* YScInN₃ (Imm2, No. 44): LDA shear modulus (Hill average) 110.9 GPa, Young's modulus (Hill average) 279.5 GPa, Poisson's ratio (Hill average) 0.260, longitudinal speed of sound in a polycrystal 7.271 km/s, transverse speed of sound in a polycrystal 4.139 km/s
* WMoO6 (P21), +1.5% uniaxial strain along [010]: PBEsol (remark: doubtful) shortest distance from W to its first shell of neighbours 1.773 Å, longest distance from W to its first shell of neighbours 2.128 Å
* Pb2Nb2O7 (Fd-3m), -2.4% biaxial strain in the (001) plane, other dimensions held: PBE mean distance to the nearest neighbour 2.075 Å, shortest distance from Nb to its first shell of neighbours 1.982 Å, longest distance from Nb to its first shell of neighbours 1.998 Å
* TaP (P63/mmc), at 2.5 GPa: PBEsol density of states within about 0.2 eV of the Fermi level 0.333 states/eV per atom, mean Fermi velocity 3.879 10⁵ m/s
* ordered MgS₀.₅Se₀.₅ (P4̄m2, No. 115): RPBE+D3 volume 24 Å³ per atom
* AuCo₃Sn₄ (C2/m, No. 12): PBE volume 19 Å³ per atom
* TiTaSi₂ (Pmm2, No. 25): PBEsol volume 15 Å³ per atom
* TiWN₂ (P6̄m2, No. 187), same cell size and shape as HfWN₂: PBE mean distance to the nearest neighbour 2.221 Å, mean distance from the Ti site to its 6 nearest neighbours 2.322 Å